DFT results

Al1 In1 Mg1(100) surface in P4/nmm, No. 129, 10.8 Å thick film; DFT (r2SCAN); density of states within about 0.2 eV of the Fermi energy 0.494 states/eV per atom